Computed values

| Crystal | System | Theory | Remark | Activation barrier from the separately adsorbed reactants [eV] |
|---|---|---|---|---|
| the reaction cyclo[CCH2CH2CH(O)CHCH2CH2CH]* + O* → cyclo[CCH(O)CH2CH2CCHCH2CH2]* + OH* on Rh(211) | - | optB88-vdW//rev-vdW-DF2 | the same calculation in rev-vdW-DF2 missed its lab check | 1.63 |
| CH2CH(CH)O* + O* → CHCH(CH)O* + OH* step on the (211) surface of Ir | - | optB88-vdW//rev-vdW-DF2 | the same calculation in rev-vdW-DF2 missed its lab check | 1.66 |
| surface reaction NH3(ads) + F(ads) → NH2(ads) + HF(ads) on γ-TiAl(110), Al-terminated | - | RPBE//rev-vdW-DF2 | a lower minimum lies just before the saddle | 1.47 |
| elementary step cyclo[C(C(C)(CH2))CH(O)CHC(C)CHCH]* + O* -> cyclo[C(C(C)(CH2))CH(O)CC(C)CHCH]* + OH* on the Ru(0001) surface | - | RPBE//rev-vdW-DF2 | - | 2.22 |
| CH3CCCCH* + O* → CH2CCCCH* + OH* step on the (110) surface of Mo | - | RPBE//rev-vdW-DF2 | - | 1.70 |
| CH3NCH2* + O* → CH3NCH* + OH* step on the (110) surface of W | - | RPBE//rev-vdW-DF2 | - | 1.61 |
| the reaction MoF* + H* → Mo* + HF* on Mo/Si-terminated tetragonal MoSi2(110) | - | RPBE//rev-vdW-DF2 | the saddle is only one stage's, and another may be higher; DFT didn't follow the whole path; the top lies below the separated reactants or products | 1.69 |
| the reaction Al(N(CH3)2)2* + RhCl(PF3)2* → Al(N(CH3)2)2Cl* + Rh(PF3)2* on Al/Rh-terminated RhAl(110) | - | r2SCAN+rVV10//rev-vdW-DF2 | the same calculation in rev-vdW-DF2 missed its lab check; only an estimate, as no saddle converged; further bonds break past the saddle | 1.12 |
| Al(CH3)3I* + TaI4* -> Al(CH3)2I* + Ta(CH3)I4* on Al-terminated Al3Ta (110) | - | RPBE//rev-vdW-DF2 | only an estimate, as no saddle converged; further bonds break past the saddle | 1.50 |
| reaction Cu(hfac)* + O* → Cu(CF3C(O)CC(CF3)O)* + OH* on Cu(111) | hfac: hexafluoroacetylacetonate | rev-vdW-DF2 | this method missed its lab check | 1.69 |
| CHCHCCHCH* + O* → CHCHCCHC* + OH* step on the (111) surface of Ni | - | RPBE//rev-vdW-DF2 | - | 1.58 |
| CHCHCHCHC* + O* → CHCHCCHC* + OH* step on the (0001) surface of Co | - | r2SCAN+rVV10//rev-vdW-DF2 | the same calculation in rev-vdW-DF2 missed its lab check; its magnetic state may differ from rev-vdW-DF2's | 1.19 |
| surface reaction NH3_ads + O_ads → NH2_ads + OH_ads on Al-terminated θ-CuAl2(001) | - | rev-vdW-DF2 | this method missed its lab check | 0.96 |
| reaction ScCp2Cl* + Al* → ScCp2* + AlCl* on Al/Sc-terminated Al3Sc(111) | - | RPBE//rev-vdW-DF2 | - | 0.71 |
| CH3CH(CH3)O + NH3 → CH3CH(CH3)OH + NH2 reaction with all species adsorbed on N/Ti-terminated TiN(100) | - | r2SCAN+rVV10//rev-vdW-DF2 | the same calculation in rev-vdW-DF2 missed its lab check; the saddle has no imaginary mode on a rigid slab; the top lies below the separated reactants or products | 0.79 |
| reaction Ti(N(CH3)2)2* + H* → Ti(N(CH3)2)* + HN(CH3)2* on Al-terminated Al3Ti(110) | - | r2SCAN+rVV10//rev-vdW-DF2 | the same calculation in rev-vdW-DF2 missed its lab check; may include the slab's own magnetism; the saddle is only one stage's, and another may be higher; DFT didn't follow the whole path | 1.52 |
| MoBr* + H* → Mo* + HBr* on Mo5Si3 (110), Si-terminated surface | - | r2SCAN+rVV10//rev-vdW-DF2 | the same calculation in rev-vdW-DF2 missed its lab check; the saddle is mainly another motion than the bond's breaking | 2.78 |
| H2_ads + F_ads -> HF_ads + H_ads on IrAl(110) (mixed Al/Ir-terminated) | - | rev-vdW-DF2 | this method missed its lab check; only an estimate, as no saddle converged; the top lies below the separated reactants or products | -0.03 |